With r²SCAN+D3(BJ), we obtain for NbW2MoS8 in Pmm2 a unit cell dimension a of 3.213 Å, a b of 12.23 Å and a c-axis lattice parameter of 5.570 Å.
Calculations on rhombohedral Y2ScAlO6 in R3, no. 146 with DFT (PBEsol) yield a polycrystalline longitudinal sound velocity of 7.439 km s⁻¹, a transverse sound velocity v_t of the polycrystalline aggregate of 3.860 km s⁻¹ and a θ_D from the mean sound velocity of 562.2 K.
Calculations on Zn substituting for In (next to 3 As and 1 P) in InGaPAs in P3m1 (1 in 8) with DFT (PBE) (remark: doubtful: it includes the strain energy of another functional's geometry) yield a substitution energy E_sub of 0.02 eV.
Calculations on monoclinic Hf2ZrSe4Te2 in C2/m, no. 12 with optB88-vdW yield a near-Fermi-level density of states (DOS, window half-width ≈ 0.2 eV) of 0.141 states/eV per atom.
With MACE-MPA-0 (machine-learned potential), we obtain for a (11-20)-oriented surface of rhombohedral GaAl4P5 in R3m, no. 160 (7.8 Å film) a surface energy γ of 0.80 J/m^2.
With PBE+D3(BJ), we obtain for monoclinic Mo4S3Se3Te2 in Pm, no. 6 a unit cell dimension a of 5.668 Å, a b of 3.282 Å and a c-axis lattice parameter of 12.77 Å.
With DFT (PBE), we obtain for InAuSb2 in R3m a near-Fermi-level density of states (DOS, window half-width ≈ 0.2 eV) of 0.662 states/eV per atom and an average Fermi velocity of 5.712 10⁵ m/s.
Calculations on hexagonal EuAg2Au3 in P6/mmm, no. 191 with DFT (PBE) (remark: doubtful) yield a near-Fermi-level density of states (DOS, window half-width ≈ 0.4 eV) of 0.897 states/eV per atom and a near-E_F spin polarization of 56.66 %.